First-principles data

[r2SCAN] ZnSnGePAs [P1, No. 1], -1% (001) biaxial strain: energy relative to the unstrained cell = 1.977 meV/atom, mean in-plane stress, positive in tension = -1.459 GPa
[MACE-MPA-0 (machine-learned potential)] InBi [P4/nmm], +4.5% biaxial strain in the (100) plane: energy relative to the unstrained cell = 10.42 meV/atom, mean in-plane stress, positive in tension = 1.129 GPa